HSE12 predicts that the (110) surface of Si4C3Ge (space group Pmc21) (8.6 Å film) has a calculated smallest direct gap of 2.025 eV.

HSE06 gives a (100)-oriented surface of Zr$_2$TiGeO$_8$ (space group No. 65) (9.9 Å thick) a calculated smallest direct gap of 2.787 eV.